First-principles data

compound, symmetry, case, functional, remark, result
SiC (silicon carbide), P63mc, "interstitial C at the Si core of the basal 90° Shockley partial, 4H polytype, Burgers vector 1/3⟨1-100⟩, line along ⟨11-20⟩, glide plane (0001), core structure: glide set, with the double-period reconstruction, one defect per 12.3 Å of line", HSE06 on r2SCAN geometries, not checked against measurements, "stable q (core site, E_F − E_V = E_g/2) 0.00 e; most stable charge state in the bulk with the Fermi level at mid-gap 0.00 e; (+2/+1) transition level above the bulk valence band maximum for the defect at the dislocation core 0.89 eV; (+1/0) transition level above the bulk valence band maximum for the defect at the dislocation core 1.54 eV; (0/-1) transition level above the bulk valence band maximum for the defect at the dislocation core 2.27 eV; (-1/-2) transition level above the bulk valence band maximum for the defect at the dislocation core 2.59 eV"
non-crystalline InGaZnO4 formed by cooling at 3 kelvin per picosecond, -, "Zn atom (bonded to 4 O; 3.53 Å from the defect) at interstitial H (charge +1; as a hydroxyl; nearest metals In at 2.6 Å, Zn at 2.6 Å, In at 2.6 Å, Ga at 2.7 Å and Zn at 2.9 Å)", r2SCAN, such values missed their lab check; a learned potential made the glass; includes a lasting rearrangement of the glass, ⁶⁷Zn quadrupole coupling C_Q (eQV_zz/h) 13.6 MHz; EFG asymmetry parameter η 0.75
fragmentation of gaseous GeCl3I⁺ to GeCl2I⁺ and a neutral Cl atom, -, -, ωB97M-V//ωB97X-D3(BJ), not checked against measurements, D(0 K) 1.99 eV
gas-phase ion-pair formation e⁻ + Hmmp → mmp⁺ (rearranged) + H⁻ + e⁻, -, "parent molecule: 1-methoxy-2-methyl-2-propanol, mmp: 1-methoxy-2-methyl-2-propoxyl radical", PBE0-D3(BJ)//ωB97X-D3(BJ), not checked against measurements, 0 K thermochemical threshold energy 9.29 eV
amorphous SiO2 with a surface OH density of 4.1 nm⁻², -, "surface O atom (bonded to Si, and to Al of the adsorbate; 0.5 Å below the adsorbate-free surface's top heavy atom; one of 2 alike) beside the adsorbed product of the step O-H* + O-AlMe(OiPr)* → (O)2Al(OiPr)* + CH4 (earlier: AlMe2(OiPr) monomer binds at O-H and loses Me as CH4), θ = 0.69 nm⁻²", r2SCAN ΔSCF on r2SCAN+rVV10 geometries, "its lab check passed, but had no case like this; one small patch, and a learned potential made the glass; the surface is metastable, as it has a lower form; the product may have lower forms", "O 1s binding energy (referenced to the vacuum level of the adsorbate-free surface, calibrated to one measured line) 537.34 eV; O 1s BE shift from the substrate signal -0.87 eV; initial-state term of ΔE_B(O 1s) relative to the substrate line -1.00 eV; ΔBE_final(O 1s) vs. substrate peak 0.13 eV"
"vacancy-compensated Sr-doped ZrO2 in the antipolar Pbca structure, 9.38% Sr on cation sites, 4.69% V_O on O sites", -, "relaxed lattice parameters and positions (zero stress), one Zr29Sr3O61 SQS, no configurational averaging", r2SCAN, not checked against measurements, total energy difference with respect to the polar Pca2_1 polymorph -21.0 meV per formula unit
gas-phase reaction Mg(iPr)2 → MgH(iPr) + propene, -, -, ωB97M(2)//PBE0-D3(BJ), not checked against measurements, reaction enthalpy at 298 K 73.5 kJ mol⁻¹
anatase-type TiO2 with Ti-site co-doping by 1 Ga and 1 V per 8 formula units, -, "most stable configuration found, cell and ions fully relaxed, P-42m symmetry, ideal anatase axes (a ≤ b), single-domain response at fixed strain, T = 0 K", r2SCAN+rVV10 with PBEsol's Born charges and ε∞, this method missed its lab check, mean static dielectric constant ε_0 52.7; ε_s along a 63.9; static relative permittivity along the b axis 63.9; static permittivity parallel to the c axis 30.4
"freestanding ZrO2 membrane with (111) faces and 5 cation layers, derived from the polar oIII polymorph (Pca2_1)", -, "c-axis polarization, per 46 Å² cell: 2 extra OH⁻ on the positive side, 2 extra H⁺ on the negative side", r2SCAN+rVV10, not checked against measurements, CN_eff (cation layer 1 from the polarization's positive face) 5.9; CN_eff (cation layer 2 from the polarization's positive face) 6.7; CN_eff (cation layer 3 from the polarization's positive face) 6.8; CN_eff (cation layer 4 from the polarization's positive face) 6.7; CN_eff (cation layer 5 from the polarization's positive face) 5.9
gaseous LaH⁻, -, anion of: lanthanum monohydride, ωB97M-V//ωB97X-D3(BJ), -, spin multiplicity of the ground state 2
SiF adlayer on Si-terminated C54-TiSi2(111), -, slab area 1.36 × 10⁻¹⁴ cm² per cell, rev-vdW-DF2, the surface itself rearranges, work function at a coverage of 11.7 per nm² 6.58 eV; mean Bader charge per adsorbate at 11.7 per nm² -0.09 e
isolated Al atom dissolved in bond-switching-generated amorphous SiO2 of standard density, -, E_F = (E_VBM + E_CBM)/2, r2SCAN+rVV10 on r2SCAN geometries, not checked against measurements; the glass is a bond-switching model, most stable charge state 1 e
Si (silicon), Fd-3m, "Al on Si's site at the coherent twin boundary on (111), q = -1, with respect to the same defect in the bulk", HSE06 on r2SCAN geometries (VASP), not checked against measurements, "E_seg (hexagonal stacking, 1.2 Å from the fault midplane) -0.028 eV; E_seg (cubic stacking, 2.0 Å from the fault midplane) -0.016 eV"
boundary of a (32-53) twin in WC (structure type WC), -, -, r2SCAN, not checked against measurements, work of separation (W_sep) 4.86 J/m2
"Y- and Nb-codoped o-ZrO2 (Pca2₁), Y at 3.12% and Nb at 3.12% of the cation sublattice", -, "relaxed lattice parameters and positions (zero stress), one Zr30YNbO64 SQS, no configurational averaging", r2SCAN+rVV10, -, effective coordination number of Y 6.8; average bond length of Y 2.262 angstrom; effective coordination number of Zr 6.7; average bond length of Zr 2.146 angstrom; effective coordination number of Nb 6.4; average bond length of Nb 2.043 angstrom
interstitially incorporated Rh in amorphous Ni55W45, -, "relaxation started from the biggest holes in the network, averaged over sites", RPBE on r2SCAN geometries, not checked against measurements; a learned potential made the glass, formation energy with μ_Rh = E(bulk Rh) -0.22 eV
gaseous Ru(OMe)3, -, name: trimethoxoruthenium, PBE0-D3(BJ)//ωB97X-D3(BJ), not checked against measurements, vertical ionization energy 7.76 eV; AIE 7.49 eV; VEA 0.69 eV
clean alpha-Al2O3 (0001), -, "ordered monolayer of the thiol C11H25NS (R-SH → RS* + H*, R = 11-aminoundecyl, H* on a surface anion), 5.11 molecules/nm², 1 per cell", rev-vdW-DF2, -, number of gauche dihedrals in the tail chains 0 per cell; avg. no. of bonds to substrate 1 per molecule; distance from the adsorbed molecule's S to the surface Al it is bonded to 2.21 angstrom
amorphous InGaZnO_x (In/Ga/Zn molar ratio 10/1/1), -, "O atom (bonded to 2 In and 1 Ga; 2.94 Å from the defect) at an O vacancy (charge 0; the missing O was bonded to 3 In; nearest metals In at 1.4 Å, In at 2.1 Å, In at 2.2 Å, In at 3.2 Å and In at 3.6 Å)", HSE06 on r2SCAN geometries, such values missed their lab check; a learned potential made the glass, ¹⁷O NMR quadrupolar coupling parameter C_Q 5.79 MHz
ZnO (zinc(II) oxide), -, "lithium-for-zinc substitution, defects of charge -1 at 1×10²⁰ cm⁻³, no scattering by free electrons or holes, mean over crystal directions", PBEsol (partly with r2SCAN force constants) + T-matrix and Boltzmann transport, the same calculation in r2SCAN missed its lab check on dopants that give free carriers; the defect's scattering is probably a little low, lattice thermal conductivity at 300 K with a boundary scattering length of 20 nm 9.03 W m⁻¹ K⁻¹; lattice thermal conductivity at 300 K with a boundary scattering length of 100 nm 17.1 W m⁻¹ K⁻¹; lattice thermal conductivity at 300 K with a boundary scattering length of 1000 nm 28.2 W m⁻¹ K⁻¹
gaseous bis(1-dimethylamino-2-methyl-2-propoxo)germanium (Ge(dmamp)2), -, "C atom (bonded to 3 H and N; the higher in binding energy of 2 such; one of 2 alike), isolated molecule", r2SCAN+rVV10, -, shortest C–H bond length 1.09 angstrom; largest bonded C–H distance 1.10 angstrom; carbon–nitrogen bond length 1.46 angstrom
"near-interfacial V_O defect containing 2 added F atoms, a-HfO2 on a-InGa3Zn2O8", -, "depth in a-InGa3Zn2O8 = 0.7 Å, relative to interface 1", HISS, one site in one model; shallow levels aren't counted, lowest-formation-energy charge state across the whole amorphous InGa3Zn2O8 band gap 0.00 e
Sr-site-substituted SrTiO3 in the perovskite structure (4 Ca per 8 f.u.), -, "one special quasirandom structure, (001) film biaxially strained by +3%, Pm phase, pseudocubic a ≤ b", r2SCAN+rVV10, "this method missed its lab check; the perovskite cell's tilts and polarity may come from its cation order; for one orientation of the dopants; the cell is polar, so this may be a frozen ferroelectric's response; r2SCAN+rVV10 missed a lab check of how strain shifts anatase's soft mode; omits the quantum motion that keeps real SrTiO3 non-polar", a-axis soft-mode frequency 169 cm^-1; ω_soft (E ∥ b) 72 cm^-1; soft TO mode frequency for E ∥ c 258 cm^-1; fractional soft-mode contribution to ε_ion along a 0.13; soft-mode share of the b-axis lattice permittivity 0.36; soft-mode share of the c-axis lattice permittivity 0.46
the gas-phase insertion MoH2Cp2 + SiF2 → MoH(SiHF2)Cp2, -, -, r2SCAN-D4//ωB97X-D3(BJ), "the same calculation in ωB97M-V missed its lab check on activation energies; part of the path wasn't followed, so the barrier may be higher", enthalpy of activation at 298 K measured from the separated reactants along the singlet path -4.3 kJ mol⁻¹